First-principles data

| compound | symmetry | case | functional | remark | result |
|---|---|---|---|---|---|
| Cu₃Au₄Al | No. 139 | - | r²SCAN | - | EFG Vzz (Au) -5.99 ×10²¹ V/m²; asymmetry parameter η of the Au EFG tensor 0.53; magnitude of CQ(Au) 79.2 MHz; frequency of the uppermost Au NQR line 41.4 MHz |
| Pt₂AgAu | No. 166 | - | r²SCAN | - | magnitude of CQ(Au) 27.6 MHz; frequency of the uppermost Au NQR line 13.8 MHz |
| Ti₀.₇Al₀.₃O₁.₃₅N₀.₃₄ in contact with GaN | - | - | r2SCAN with hybrid band edges | a learned potential made the glass; this method missed its lab check | valence-edge offset (barrier for holes) 0.113 eV |
| Ba3Ir(CN)3 | P63/m | at 300 K | r²SCAN | - | ω at 50% κph accumulation (100 nm grains) 49 cm⁻¹ |
| Ca₄NiO₆ | No. 167 | Ni(Ca) defect, 6a site at x = 0, y = 0, z = 0.25, in equilibrium with the competing phases the host would decompose into | r2SCAN with HSE06 band edges | further charges may be stable | E_form (EF at midgap) 0.20 eV |
| Y2Co5Zn5 | Pmmm | - | r2SCAN + spin-orbit coupling | - | magnetocrystalline anisotropy coefficient 0.11 MJ/m³; magnetic anisotropy energy (MAE) 0.026 meV per magnetic atom; μ₀H_K 0.66 T; κ (magnetic hardness) 0.87; upper limit of the energy product 38 kJ/m³ |
| Ba3TiIr2O9 | P63/mmc | - | r²SCAN | - | magnetic Curie temperature 124 K; spin-wave stiffness constant D 199 meV Å²; Aex 0.79 pJ/m |
| YNi₄ | No. 12 | - | r2SCAN + spin-orbit coupling | - | μ₀H_K 1.6 T; κ (magnetic hardness) 1.99; upper limit of the energy product 8 kJ/m³ |
| Cu₂HgGeSe₂S₂ | No. 42 | - | r²SCAN | - | magnitude of CQ(Hg) 95.2 MHz; frequency of the uppermost Hg NQR line 52.9 MHz; asymmetry parameter η of the Ge EFG tensor 0.32 |
| LiPb₂CeSe₄ | No. 10 | - | r2SCAN+rVV10 | - | per-atom electron population of the occupied Pb(6s) states 2.0; centre of gravity of the occupied Pb 6s states with respect to the top of the valence band -7.79 eV; per-atom electron population of the occupied Pb(6p) states 1.5; per-atom electron population of the occupied Ce(5d) states 1.8; per-atom electron population of the occupied Ce(4f) states 1.3; centre of gravity of the occupied Ce 4f states with respect to the top of the valence band -0.19 eV |
| rhombohedral perovskite LaAlO₃ | - | N(O)–Hᵢ complex | HSE06 | - | metastable (4+/3+) thermodynamic transition level above the valence band edge 1.08 eV; metastable (4+/3+) thermodynamic transition level below the conduction band edge 4.38 eV; metastable (+/0) thermodynamic transition level above the valence band edge 1.01 eV; metastable (+/0) thermodynamic transition level below the conduction band edge 4.46 eV |
| Hg₃SiTe₂F₆ | No. 12 | - | r2SCAN+rVV10 | - | EFG Vzz (Si) 0.26 ×10²¹ V/m²; asymmetry parameter η of the Si EFG tensor 0.36 |
| SrAu4ZnIn | I-4m2 | - | r²SCAN | - | magnitude of CQ(Au) 158 MHz; frequency of the uppermost Au NQR line 79.2 MHz |
| vacancy-ordered double perovskite Rb₂PdBr₆ | - | holes | HSE06 + spin-orbit coupling | - | thermopower at 900 K for a doping level of 1e+18 cm⁻³ 697 μV/K; thermopower at 900 K for a doping level of 1e+19 cm⁻³ 597 μV/K; thermopower at 900 K for a doping level of 1e+20 cm⁻³ 401 μV/K; thermopower at 900 K for a doping level of 1e+21 cm⁻³ 209 μV/K |
| Fddd Ag2SO4(001) on Fm-3m PbS(100) | - | - | r2SCAN+rVV10 with HSE06 band edges | this method missed its lab check | conduction band offset of the film with respect to the substrate 1.37 eV |
| VRh₄Al₅ | No. 123 | - | r²SCAN | - | energy above the convex hull 31 meV per atom |
| Ba₃(PO₄)₂ | No. 166 | S(O) defect, 6c position, (x, y, z) = (0, 0, 0.33), growth chemical potentials minimizing the defect's E_form | r2SCAN with HSE06 band edges | - | formation energy at the VBM for charge state +1 -0.48 eV; formation energy at the VBM for charge state 0 0.77 eV |
| Co₂Ni₉Pd | No. 123 | - | r2SCAN + spin-orbit coupling | - | orbital contribution to the Pd magnetic moment with spins oriented along the c axis 0.025 μ_B; mL(Pd) with spins along the a direction 0.023 μ_B |
| BaLaCuSe3 | Cmcm | - | r2SCAN + spin-orbit coupling | - | σa/τ (undoped, 600 K) 1e-05 ×10¹⁸ per Ω m s; relaxation-time-normalized electrical conductivity of the undoped crystal parallel to the b axis at 600 K 5.3e-06 ×10¹⁸ per Ω m s; σc/τ (undoped, 600 K) 4.4e-06 ×10¹⁸ per Ω m s |
| Li₂IrCl₆ | No. 148 | - | r2SCAN+rVV10 | - | magnitude of the Ir spin magnetic moment with spin-orbit coupling 0.07 μ_B; net spin magnetic moment including spin–orbit interaction 0.13 μB per formula unit |
| V₁₂MnGe₃ | No. 47 | - | r2SCAN + spin-orbit coupling | - | magnetocrystalline anisotropy coefficient 0.013 MJ/m³; magnetic anisotropy energy (MAE) 0.017 meV per magnetic atom |
| ScFeCo₂Sb₂ | No. 31 | - | r2SCAN + spin-orbit coupling | - | mL(Sc) with spins along the a direction -0.003 μ_B; mL(Fe) with spins along the a direction 0.066 μ_B; orbital contribution to the Sc magnetic moment with spins oriented along the c axis -0.002 μ_B; orbital contribution to the Fe magnetic moment with spins oriented along the c axis 0.064 μ_B |
| trigonal GeO₂ (101̄1) with a cubic RuAl (110) overlayer | - | - | r2SCAN+rVV10 | this method failed a lab check: work of separation | separation work 1.80 J/m2 |
| L12 TiCo3 | Pm-3m | neutral Ti vacancy, Ti-rich | r²SCAN | ends as Co on Ti's site beside a vacancy of Co | formation energy 2.5 eV |